crystal  symmetry  system  theory  remark  result
Cs2Pd2CoS4  Fmmm  neutral cesium vacancy (VCs), 36-atom cell  HSE06 hybrid DFT  doubtful  theoretical widest gap near the Fermi level 1.358 eV
Cs2ReFBr5  I4mm  neutral bromine vacancy (VBr) (site 1 of 2), 36-atom cell  DFT (PBEsol)  not the ground state; doubtful: the moment doesn't fit the electron count, so bands are partly filled on this k-mesh  theoretical widest gap near the Fermi level 0.632 eV; theoretical gap between filled and empty levels 0.000 eV
HfSnSi2O8  Cmmm  -  TASK  -  theoretical widest gap near the Fermi level 4.738 eV; theoretical gap between filled and empty levels 4.738 eV
La3SO3  R-3  -  DSH  -  theoretical widest gap near the Fermi level 3.108 eV; theoretical gap between filled and empty levels 1.099 eV